Simulation summary

1. AlGeO3 in P-31m: WC orientationally averaged effective hole mass (harmonic average) 0.647 m₀